DFT results

Zn3PI3 [Pm] by PET-OMAD-S (machine-learned potential) => bulk modulus K 29 GPa
Pb2SnCl6 [R-3m] by LDA => bulk modulus K 24 GPa
AgCdSc2 [P4/mmm] by WC => bulk modulus K 90 GPa
AgNi2PdTi8 [I4/mmm] by PBEsol => bulk modulus K 147 GPa
IrSeSi [P21/c] by PBEsol => bulk modulus K 162 GPa
GeNiO3 [R3c] by PBEsol (remark: not the ground state) => bulk modulus K 215 GPa
AgGaNi2 [P4/mmm] by PET-OMat-S (machine-learned potential) => bulk modulus K 143 GPa
Pd5Zn [Cmmm] by PET-OMat-S (machine-learned potential) => bulk modulus K 153 GPa
HfMg2O4 [C2/m] by PBEsol => bulk modulus K 141 GPa
Zr4RuPd [P4/mmm] by PBEsol => bulk modulus K 142 GPa
Co2Ir3Ti3 [P-62m] by PBEsol => bulk modulus K 248 GPa
AgSSeY [Cmm2] by PET-MAD-S 1.6 (machine-learned potential) => bulk modulus K 62 GPa
Al5TiY4 [P4/mmm] by PBEsol => bulk modulus K 73 GPa
CaPtSe6 [P-1] by r2SCAN => bulk modulus K 15 GPa
AsGaIn4N4 [Cm] by PET-OMat-S (machine-learned potential) => bulk modulus K 101 GPa
As3ScTe6 [R3m] by HSE06+D3(BJ) => bulk modulus K 51 GPa
BaPRb [P63/mmc] by PBEsol => bulk modulus K 30 GPa
Zn3CdO2S2 [C2] by PBEsol => bulk modulus K 99 GPa
BaCu4O4Sr [I-4m2] by PET-OMAD-S (machine-learned potential) => bulk modulus K 75 GPa
Pt5Zn3 [R-3m] by PBEsol => bulk modulus K 225 GPa
CdRh2Zn [Fm-3m] by HISS => bulk modulus K 171 GPa
Cs2RbIrCl6 [Fm-3m] by PBEsol => bulk modulus K 21 GPa
BaC4Mg3N8 [R-3m] by PET-OMAD-S (machine-learned potential) => bulk modulus K 78 GPa
InSr4Zn [P4/mmm] by PET-MAD-S 1.6 (machine-learned potential) => bulk modulus K 18 GPa